Computed values

formula, space group, system, functional, remark, result
Pd5SnSe, #123, "neutral Pd monovacancy (12-fold site), 28-atom cell, μi = μi(pure element)", LDA, doubtful: it includes the strain energy of another functional's geometry, formation energy 1.29 eV
Zr6Ru2PtSi6, #71, -, r2SCAN, -, volume 16.8 Å³ per atom
Ir2Ni, #62, -, r2SCAN, -, lattice constant a 5.293 Å; lattice constant b 3.756 Å; lattice constant c 7.903 Å
TaMnRuGa, F-43m, "neutral Mn-on-Ru antisite, 32-atom cell", PBEsol, -, density of states within about 0.4 eV of the Fermi level 0.824 states/eV per atom; spin polarisation near the Fermi level -58.77 %; net spin moment of the cell 8.239 μB; largest spin moment on one atom 1.819 μB